First-principles data

| Crystal | Space group | Method | Lowest direct band-to-band transition energy minus band gap in DD-r2SCANH [eV] |
|---|---|---|---|
| tetragonal scandium oxychloride | P4/nmm, No. 129 | DD-r2SCANH | 0.25 |
| rhombohedral InLu₃O₆ | R3̄, No. 148 | DD-r2SCANH with spin-orbit coupling | 0.24 |
| monoclinic RbF₂ | C2/m, No. 12 | DD-r2SCANH with spin-orbit coupling | 0.04 |
| orthorhombic cesium tetrafluorobromate | Immm, No. 71 | DD-r2SCANH with spin-orbit coupling | 0.00 |
| H3SI | R3m | DD-r2SCANH with spin-orbit coupling | 0.15 |
| SrTeO3 | R3c | DD-r2SCANH with spin-orbit coupling | 0.00 |
| Be2In2Te5 | C2 | DD-r2SCANH with spin-orbit coupling | 0.18 |
| monoclinic MoNbNaO₆ | P2₁, No. 4 | DD-r2SCANH with spin-orbit coupling | 0.00 |